- Cu(acac)2 adsorbed on Al-terminated θ-CuAl2(001) precovered with 21.9 Cu per nm², 1.83 nm² cell, acac: acetylacetonate: r2SCAN+rVV10//rev-vdW-DF2 (remark: the same calculation in rev-vdW-DF2 missed its lab check on clean surfaces; the surface itself rearranges; the layer rearranges into a lower form than its reference; an adsorbed state may be short-lived; it may split as it lands; the layer is metastable) adsorbate binding energy (negative = attractive) -4.28 eV
- interstitial O in a metal/insulator/metal stack of amorphous SiO₂ between Mo(110) electrodes, with 1.8 more O per nm², N = 8.9×10¹³ cm⁻², 1.4 Å from the electrode's outermost plane at interface 2: DFT-r2SCAN (remark: one site in one model; includes a wider rearrangement of the stack; only its sign was checked against measurements) shift of the metal/oxide barrier for electrons (positive toward higher effective work function) 0.04 eV
- adsorbed CH₃CH₂CH₂CH₃ on Ni/Si-terminated NiSi(111): rev-vdW-DF2 (remark: this method missed its lab check on binding energies) adsorption free energy in the harmonic approximation at 200 °C and 10 Pa 0.69 eV, adsorption free energy in the harmonic approximation at 300 °C and 10 Pa 0.91 eV, adsorption free energy in the harmonic approximation at 400 °C and 10 Pa 1.13 eV
- one silver atom incorporated on the nickel sublattice of NiSi₂ at 0.7 Å below the silicon-terminated (111) face, optimized geometry has Ag off its nominal site: BEEF-vdW on rescaled rev-vdW-DF2 geometries (remark: the same calculation in rev-vdW-DF2 missed its lab check on pure metals) E_sub (Ag from Ag(s), Ni to FM Ni(s)) 2.09 eV
- amorphous In-Ga-Zn-O (In:Ga:Zn = 2:3:1), Ga atom (bonded to 4 O; 3.59 Å from the defect) at interstitial H (charge -1; as H on metal; nearest metals Zn at 1.6 Å, Ga at 1.9 Å, Zn at 2.3 Å, Ga at 2.8 Å and Ga at 3.0 Å): DFT-r2SCAN (remark: not checked against measurements; a learned potential made the glass; usually not the lowest form at this charge; without the cell's charged background, about 0.2 eV higher per unit of positive charge; with the core hole its sign may differ) initial-state Ga 1s core-level binding energy shift relative to the Ga average in the defect-free film -0.18 eV, ΔEB(Ga 1s, initial state) with respect to the same site in the defect-free cell -0.09 eV
- SiO₂-covered Si(001) (model #3), Si atom (bonded to 1 O at 1.66 Å and 3 Si at 2.36 to 2.41 Å; 0.8 Å into the Si from the interface) in a stack: r2SCAN ΔSCF on HSE06 geometries (remark: atoms' shifts narrowly missed their lab check; one small model of the interface; the frozen core made Si's shifts 12% too large in test molecules) Si 2p binding energy shift relative to the average inside the Si layer 1.00 eV
- an isolated pair of neutral Ag and Os atoms, lowest electronic state found, classical scattering by the repulsive part of the potential, by centre-of-mass energy: scalar-relativistic r2SCAN (remark: not checked against measurements) σm at 100 eV 5.20 Å², σm at 300 eV 3.42 Å², σm at 1000 eV 2.03 Å², σm at 3000 eV 1.15 Å²
- the gas-phase reaction [RhCl(CO)2]2 → 2 RhCl(CO)2: a collision-limit estimate on PBE0-D3(BJ) (remark: not checked against measurements) log10 of the upper-bound first-order rate constant (s⁻¹) in the high-pressure limit at 200 °C -5.6, log10 of the upper-bound first-order rate constant (s⁻¹) in the high-pressure limit at 300 °C -1.0, log10 of the upper-bound first-order rate constant (s⁻¹) in the high-pressure limit at 400 °C 2.1
- gaseous Ga(allyl), name: (allyl)gallium: binary-encounter-Bethe (BEB) theory on Hartree-Fock orbitals with an ωB97M-V threshold (remark: not checked against measurements) total electron ionization (EI) cross-section maximum 11.1 Å², position of the maximum in the electron ionisation cross-section 68 eV
- SnO2 (P42/mnm) with Ti on 4.17% of the Sn sites (1.1×10²¹ cm⁻³), periodic array of neutral dopants, at the undoped r2SCAN lattice, no spin-orbit coupling: DFT-r2SCAN (remark: not checked against measurements) theoretical energy gap of the pure host crystal 1.787 eV, energy separation of filled and empty bands in the doped crystal at the calculated k-points 1.898 eV
- RhCp(CO)2 adsorbed on Rh(111) precovered with 12.7 H per nm², lateral cell area: 1.57 nm²: RPBE//rev-vdW-DF2 (remark: the same calculation in rev-vdW-DF2 missed its lab check on clean surfaces; it may split as it lands) adsorption energy penalty vs. the clean surface (positive = weaker binding) 0.71 eV
- wurtzite AlN [P6₃mc], point defect Y_Al, neutral point defects, number density 1·10²⁰ cm⁻³: r2SCAN + T-matrix and Boltzmann transport (remark: this method missed its lab check) κL (⊥ c, 300 K) 134 W/(m K), κL ∥ c at 300 K 132 W/(m K)